Calculated properties

Within ωB97M-V/SMD//B3LYP-D4, the cleavage of the Si–N bond of the silicon nitride cluster model Si(NH₂)₃-NH₂ by HF in aqueous solution (no extra explicit waters, [etchant] = 1 mol/L, alternative (non-lowest) associative route) (remark: this method missed its lab check; ωB97M-V's Si-N barriers are far below those from measured etch rates) is found to have a Gibbs energy barrier at 25 °C (largest rise from the reactants or any minimum reached first) of 32.4 kJ/mol.
the aqueous oxidation of the Si-Si bond of Si(OH)3-SiH2BH3⁻ (a cluster model of boron-doped silicon) by HO2⁻ (3 further explicit waters, etchant at 1 mol/L, multistep oxidation) was studied in ωB97M-V/SMD//B3LYP-D4 (remark: this method missed its lab check; continuum solvation is poor at so high a charge), where its Gibbs energy barrier at 25 °C (largest rise from the reactants or any minimum reached first) equals 52.5 kJ/mol, its log10 of the Eyring rate per bond in s⁻¹ (25 °C, 1 mol/L of etchant) equals 3.6 and its log10 of the second-order Eyring rate constant per bond in L mol⁻¹ s⁻¹ (25 °C, dilute limit) equals 3.6.
Within PBE0-D3(BJ)/SMD//B3LYP-D4, silicon–hydrogen bond cleavage by the OH⁻ ion in water for silicon modeled as a SiH(SiH₃)₂-H cluster (associative pathway, 2 additional explicit waters, etchant concentration 1 mol/L) (remark: this method missed its lab check; rough, as its top isn't a saddle) is found to have a Gibbs energy barrier at 25 °C (largest rise from the reactants or any minimum reached first) of 50.0 kJ/mol and a log10 of the Eyring rate per bond in s⁻¹ (25 °C, 1 mol/L of etchant) of 4.0.
Within r2SCAN-D4/SMD//B3LYP-D4, Si–O bond cleavage in the silicon oxynitride cluster model Si(NH₂)₂(OH)-OSiH₃ by H₂F₃⁻ in aqueous solution (associative pathway, 3 additional explicit waters, etchant concentration 1 mol/L) (remark: this method missed its lab check; probably overstates the barrier, as another protonated group would leave first) is found to have a Gibbs energy barrier at 25 °C (largest rise from the reactants or any minimum reached first) of 88.1 kJ/mol and a log10 of the Eyring rate per bond in s⁻¹ (25 °C, 1 mol/L of etchant) of -2.6.
Within PBE0-D3(BJ)/SMD//B3LYP-D4, the Si-C bond of Si(OH)₃-CF₃ cleaved by water in aqueous solution (a cluster model of an as-made or plasma-treated low-k film) (alt. to lowest path found, associative mechanism, pure H₂O, 3 additional explicit H₂O) (remark: this method missed its lab check) is found to have a Gibbs energy barrier at 25 °C (largest rise from the reactants or any minimum reached first) of 99.3 kJ/mol.
Within LC-ωPBE-D3(BJ)/SMD//B3LYP-D4, the aqueous cleavage of the Sn-O bond of Sn(OH)3-OIn(OH)2(H2O) (a cluster model of an oxide of In, Ga, Zn or Sn, such as IGZO or ITO) by water (hydrolytic cleavage in neat water with 3 additional explicit waters) (remark: this method missed its lab check; the metal has fewer neighbors than in many solids, so may react far more easily than its film; the metal may hold too few waters; ωB97M-V's barriers on metals are below measured ones; forms with a further bridge, which can be much lower, were left out) is found to have a Gibbs energy barrier at 25 °C (largest rise from the reactants or any minimum reached first) of 46.5 kJ/mol and a log10 of the Eyring rate per bond in s⁻¹ (25 °C, in pure water) of 4.6.
HCl-assisted oxidation of Si(OSiH₃)(SiH₃)₂-H at its Si-H bond by H₂O₂ in aqueous solution (Si native oxide cluster model) (multi-step oxidation pathway, 3 extra explicit waters, 1 mol L⁻¹ pre-associated etchant) was studied in PBE0-D3(BJ)/SMD//B3LYP-D4 (remark: this method missed its lab check), where its Gibbs energy barrier at 25 °C (largest rise from the reactants or any minimum reached first) equals 105.5 kJ/mol and its log10 of the Eyring rate per bond in s⁻¹ (25 °C, 1 mol/L of preassociated etchant) equals -5.7.
the aqueous Zn–S oxidation reaction between Br₂ and the Zn(OH)(H₂O)₂–SH molecular cluster model of ZnS (explicit solvation by 3 extra waters, 1 molar etchant, oxidation in more than one elementary step) was studied in PBE0-D3(BJ)/SMD//B3LYP-D4 (remark: this method missed its lab check; the metal has fewer neighbors than in many solids, so may react far more easily than its film; the metal may hold too few waters; ωB97M-V's barriers on metals are below measured ones), where its Gibbs energy barrier at 25 °C (largest rise from the reactants or any minimum reached first) equals 50.8 kJ/mol and its log10 of the Eyring rate per bond in s⁻¹ (25 °C, 1 mol/L of etchant) equals 3.9.
the cleavage of the SiHF-Si backbond by NH₂O⁻ in water on an edge of the H-capped Si10 cage model of Si(100) (extra explicit waters: 3, etchant: 1 M, mechanism: associative, path: alternative to the lowest found) was studied in ωB97M-V/C-PCM//B3LYP-D4 (remark: this method missed its lab check; rough, as a constrained structure stands in for a saddle), where its Gibbs energy barrier at 25 °C (largest rise from the reactants or any minimum reached first) equals 75.6 kJ/mol.
the aqueous cleavage of the Si-Si bond of SiH(OSiH3)(SiH3)-SiH3 (a cluster model of silicon's native oxide) by HF2⁻ with NH4⁺ (explicit solvation by 3 extra waters, 1 molar etchant in preassociated form, associative channel) was studied in LC-ωPBE-D3(BJ)/SMD//B3LYP-D4 (remark: this method missed its lab check; B3LYP-D4 and ωB97M-V disagree, so the saddle may be misplaced), where its Gibbs energy barrier at 25 °C (largest rise from the reactants or any minimum reached first) equals 96.5 kJ/mol and its log10 of the Eyring rate per bond in s⁻¹ (25 °C, 1 mol/L of preassociated etchant) equals -4.1.
the aqueous-phase Si-H oxidation of SiH₃-H by H₂O₂ with HCl (one-step oxidation by 1 molar preassociated etchant with 3 added explicit waters) was studied in DLPNO-CCSD(T)/CBS//B3LYP-D4 plus ωB97M-V/SMD solvation (remark: this method missed its lab check; another saddle is lower in this method), where its Gibbs energy barrier at 25 °C (largest rise from the reactants or any minimum reached first) equals 145.8 kJ/mol and its log10 of the Eyring rate per bond in s⁻¹ (25 °C, 1 mol/L of preassociated etchant) equals -12.8.
Within LC-ωPBE-D3(BJ)/SMD//B3LYP-D4, the aqueous-phase oxidation of Si(GeH₃)₃-GeH₃ (a cluster representing SiGe) at the Si-Ge bond by the ClO⁻ ion (3 extra explicit waters, c(etchant) = 1 mol/L, oxidation in one step) (remark: this method missed its lab check; only the oxidant's O transfer was searched, and its Cl transfer may be much faster; ωB97M-V's barriers for Ge and SiGe are far above those from measured etch rates) is found to have a Gibbs energy barrier at 25 °C (largest rise from the reactants or any minimum reached first) of 102.1 kJ/mol and a log10 of the Eyring rate per bond in s⁻¹ (25 °C, 1 mol/L of etchant) of -5.1.
the aqueous oxidation of the Ge-H bond of Ge(GeH3)3-H (a cluster model of germanium) by H2O2 with F⁻ (one-step oxidation by 1 molar preassociated etchant with 3 added explicit waters) was studied in LC-ωPBE-D3(BJ)/SMD//B3LYP-D4 (remark: this method missed its lab check; B3LYP-D4 and ωB97M-V disagree, so the saddle may be misplaced; ωB97M-V's barriers for Ge and SiGe are far above those from measured etch rates), where its Gibbs energy barrier at 25 °C (largest rise from the reactants or any minimum reached first) equals 179.1 kJ/mol and its log10 of the Eyring rate per bond in s⁻¹ (25 °C, 1 mol/L of preassociated etchant) equals -18.6.
Within DLPNO-CCSD(T)/CBS//B3LYP-D4 plus ωB97M-V/SMD solvation, silicon–hydrogen bond cleavage in SiH₂(OH)-H by HF under aqueous conditions (associative pathway, 3 additional explicit waters, etchant concentration 1 mol/L) (remark: this method missed its lab check) is found to have a Gibbs energy barrier at 25 °C (largest rise from the reactants or any minimum reached first) of 71.0 kJ/mol and a log10 of the Eyring rate per bond in s⁻¹ (25 °C, 1 mol/L of etchant) of 0.3.
the aqueous oxidation of the Si-Sb bond of SiH2(OH)-SbH2 (a cluster model of antimony-doped silicon) by H2O2 with NH3 (multi-step oxidation pathway, 3 extra explicit waters, 1 mol L⁻¹ pre-associated etchant) was studied in ωB97M-V/SMD//B3LYP-D4 (remark: this method missed its lab check), where its Gibbs energy barrier at 25 °C (largest rise from the reactants or any minimum reached first) equals 48.4 kJ/mol and its log10 of the Eyring rate per bond in s⁻¹ (25 °C, 1 mol/L of preassociated etchant) equals 4.3.
hydrolysis of the Sc–N bond in the ScN cluster model Sc(OH)F(H₂O)-NHSc(OH)₂(H₂O) by H2O in aqueous solution (hydrolytic cleavage in neat water with 3 additional explicit waters) was studied in r2SCAN-D4/SMD//B3LYP-D4 (remark: this method missed its lab check; the metal has fewer neighbors than in many solids, so may react far more easily than its film; the metal may hold too few waters; ωB97M-V's barriers on metals are below measured ones; forms with a further bridge, which can be much lower, were left out), where its Gibbs energy barrier at 25 °C (largest rise from the reactants or any minimum reached first) equals 41.3 kJ/mol and its log10 of the Eyring rate per bond in s⁻¹ (25 °C, in pure water) equals 5.6.
Within ωB97M-V/C-PCM//B3LYP-D4, HCl-mediated Al–As bond scission in the AlAs model cluster Al(OH)₂(H₂O)-AsH₂ in water (3 additional H2O treated explicitly, pre-associated etchant at 1 mol dm⁻³, initial addition of the new group to the metal as an alternative to the lowest route found) (remark: this method missed its lab check; the metal has fewer neighbors than in many solids, so may react far more easily than its film; the metal may hold too few waters; ωB97M-V's barriers on metals are below measured ones) is found to have a Gibbs energy barrier at 25 °C (largest rise from the reactants or any minimum reached first) of 56.1 kJ/mol.
aqueous-phase scission of the silicon–oxygen bond in SiF₃-OSiH₃ (a molecular model for SiO₂) by the F⁻ ion (associative pathway, 2 additional explicit waters, etchant concentration 1 mol/L) was studied in DLPNO-CCSD(T)/CBS//B3LYP-D4 plus ωB97M-V/SMD solvation (remark: this method missed its lab check), where its Gibbs energy barrier at 25 °C (largest rise from the reactants or any minimum reached first) equals 62.2 kJ/mol and its log10 of the Eyring rate per bond in s⁻¹ (25 °C, 1 mol/L of etchant) equals 1.9.
Within PBE0-D3(BJ)/SMD//B3LYP-D4, aqueous-phase Si–H scission of SiH(OH)₂-H by the OH⁻ ion (associative pathway, 3 additional explicit waters, etchant concentration 1 mol/L) (remark: this method missed its lab check) is found to have a Gibbs energy barrier at 25 °C (largest rise from the reactants or any minimum reached first) of 50.7 kJ/mol and a log10 of the Eyring rate per bond in s⁻¹ (25 °C, 1 mol/L of etchant) of 3.9.
Within PBE0-D3(BJ)/SMD//B3LYP-D4, the aqueous cleavage of the Zr-N bond of ZrF3-NHZr(OH)3 (a cluster model of the oxidised surface of a nitride of Zr) by acid hydrolysis with H3O⁺ (3 further explicit waters, etchant at 1 mol/L, hydrolysis) (remark: this method missed its lab check; the metal has fewer neighbors than in many solids, so may react far more easily than its film; the metal may hold too few waters; ωB97M-V's barriers on metals are below measured ones; forms with a further bridge, which can be much lower, were left out) is found to have a Gibbs energy barrier at 25 °C (largest rise from the reactants or any minimum reached first) of 60.2 kJ/mol.
rupture of the silicon–carbon bond of the low-k organosilicate model compound Si(OH)₃-CH₃ by HF in an aqueous medium (associative pathway, 4 additional explicit waters, etchant concentration 1 mol/L) was studied in ωB97M-V/SMD//B3LYP-D4 (remark: this method missed its lab check), where its Gibbs energy barrier at 25 °C (largest rise from the reactants or any minimum reached first) equals 167.6 kJ/mol, its log10 of the Eyring rate per bond in s⁻¹ (25 °C, 1 mol/L of etchant) equals -16.6 and its log10 of the second-order Eyring rate constant per bond in L mol⁻¹ s⁻¹ (25 °C, dilute limit) equals -16.6.
Within r2SCAN-D4/SMD//B3LYP-D4, Zr–N bond cleavage in Zr(OH)₃-NHZr(OH)₃ (a cluster model of an oxidized zirconium nitride surface) by HCl in aqueous solution (3 additional explicit water molecules, 1 M preassociated etchant, incoming ligand binds to the metal first) (remark: this method missed its lab check; the metal has fewer neighbors than in many solids, so may react far more easily than its film; the metal may hold too few waters; ωB97M-V's barriers on metals are below measured ones; forms with a further bridge, which can be much lower, were left out) is found to have a Gibbs energy barrier at 25 °C (largest rise from the reactants or any minimum reached first) of 42.6 kJ/mol and a log10 of the Eyring rate per bond in s⁻¹ (25 °C, 1 mol/L of preassociated etchant) of 5.3.
Within ωB97M-V/C-PCM//B3LYP-D4, the aqueous-phase Si-H oxidation of Si(OH)₃-H by H₂O₂ with NH₃ (multi-step oxidation pathway, 3 extra explicit waters, 1 mol L⁻¹ pre-associated etchant) (remark: this method missed its lab check; probably too high, as this functional overestimates saddles with a long O-O bond) is found to have a Gibbs energy barrier at 25 °C (largest rise from the reactants or any minimum reached first) of 86.6 kJ/mol and a log10 of the Eyring rate per bond in s⁻¹ (25 °C, 1 mol/L of preassociated etchant) of -2.4.
the aqueous cleavage of the In-N bond of InF2(H2O)-NHIn(OH)2(H2O) (a cluster model of InN) by acid hydrolysis with H3O⁺ (3 further explicit waters, etchant at 1 mol/L, hydrolysis) was studied in ωB97M-V/C-PCM//B3LYP-D4 (remark: this method missed its lab check; the metal has fewer neighbors than in many solids, so may react far more easily than its film; the metal may hold too few waters; ωB97M-V's barriers on metals are below measured ones; forms with a further bridge, which can be much lower, were left out), where its Gibbs energy barrier at 25 °C (largest rise from the reactants or any minimum reached first) equals 70.1 kJ/mol and its log10 of the Eyring rate per bond in s⁻¹ (25 °C, 1 mol/L of etchant) equals 0.5.
the aqueous cleavage of the Si-C bond of SiF3-CH2NH2 (a cluster model of a low-k film, as made or after a plasma) by water (3 further explicit waters, in pure water, associative path) was studied in LC-ωPBE-D3(BJ)/SMD//B3LYP-D4 (remark: this method missed its lab check), where its Gibbs energy barrier at 25 °C (largest rise from the reactants or any minimum reached first) equals 137.7 kJ/mol and its log10 of the Eyring rate per bond in s⁻¹ (25 °C, in pure water) equals -11.3.
Si-H bond oxidation by HO₂⁻ in water, with the SiH₂(NH₂)-H cluster representing hydrogen-rich nitride or polysilazane (explicit solvation by 3 extra waters, 1 molar etchant, oxidation in more than one elementary step) was studied in DLPNO-CCSD(T)/CBS//B3LYP-D4 plus ωB97M-V/SMD solvation (remark: this method missed its lab check; probably overstates the barrier, as another protonated group would leave first), where its Gibbs energy barrier at 25 °C (largest rise from the reactants or any minimum reached first) equals 58.7 kJ/mol and its log10 of the Eyring rate per bond in s⁻¹ (25 °C, 1 mol/L of etchant) equals 2.5.
Within ωB97M-V/SMD//B3LYP-D4, the aqueous cleavage of the B-N bond of B(NH₂)₂-NHB(NH₂)₂ (a cluster model of boron nitride) by water (alt. to lowest path found, associative mechanism, pure H₂O, 3 additional explicit H₂O) (remark: this method missed its lab check) is found to have a Gibbs energy barrier at 25 °C (largest rise from the reactants or any minimum reached first) of 101.6 kJ/mol.
aqueous-phase Si–Br bond breaking induced by the OH⁻ ion in Si(SiH₃)₃–Br (model cluster for halogen-etched silicon) (extra explicit waters: 4, etchant: 1 M, mechanism: associative, path: alternative to the lowest found) was studied in LC-ωPBE-D3(BJ)/SMD//B3LYP-D4 (remark: this method missed its lab check; rough, as a constrained structure stands in for a saddle), where its Gibbs energy barrier at 25 °C (largest rise from the reactants or any minimum reached first) equals 34.3 kJ/mol.
Within ωB97M-V/SMD//B3LYP-D4, the Ge–H bond of the Ge cluster Ge(GeH₃)₃–H oxidized by aqueous H₂O₂ in the presence of HF (one-step oxidation by 1 molar preassociated etchant with 3 added explicit waters) (remark: this method missed its lab check; B3LYP-D4 and ωB97M-V disagree, so the saddle may be misplaced; probably too high, as this functional overestimates saddles with a long O-O bond; ωB97M-V's barriers for Ge and SiGe are far above those from measured etch rates) is found to have a Gibbs energy barrier at 25 °C (largest rise from the reactants or any minimum reached first) of 139.7 kJ/mol and a log10 of the Eyring rate per bond in s⁻¹ (25 °C, 1 mol/L of preassociated etchant) of -11.7.
the aqueous cleavage of the Si-P bond of SiF3-PH2 (a cluster model of phosphorus-doped silicon) by F⁻ (associative pathway, 3 additional explicit waters, etchant concentration 1 mol/L) was studied in ωB97M-V/C-PCM//B3LYP-D4 (remark: this method missed its lab check), where its Gibbs energy barrier at 25 °C (largest rise from the reactants or any minimum reached first) equals 60.0 kJ/mol and its log10 of the Eyring rate per bond in s⁻¹ (25 °C, 1 mol/L of etchant) equals 2.3.
Within ωB97M-V/C-PCM//B3LYP-D4, hydrolysis of the Al–P bond in the AlP cluster model AlCl₂(H₂O)-PH₂ by H2O in aqueous solution (hydrolytic cleavage in neat water with 3 additional explicit waters) (remark: this method missed its lab check; the metal has fewer neighbors than in many solids, so may react far more easily than its film; the metal may hold too few waters; ωB97M-V's barriers on metals are below measured ones) is found to have a Gibbs energy barrier at 25 °C (largest rise from the reactants or any minimum reached first) of 37.3 kJ/mol and a log10 of the Eyring rate per bond in s⁻¹ (25 °C, in pure water) of 6.3.
Within LC-ωPBE-D3(BJ)/SMD//B3LYP-D4, aqueous H₂O₂ oxidation, with HCl participating, of the Si–Ge bond in a cluster mimicking SiGe (SiH(GeH₃)₂-GeH₃) (one-step oxidation by 1 molar preassociated etchant with 3 added explicit waters) (remark: this method missed its lab check; ωB97M-V's barriers for Ge and SiGe are far above those from measured etch rates) is found to have a Gibbs energy barrier at 25 °C (largest rise from the reactants or any minimum reached first) of 160.2 kJ/mol and a log10 of the Eyring rate per bond in s⁻¹ (25 °C, 1 mol/L of preassociated etchant) of -15.3.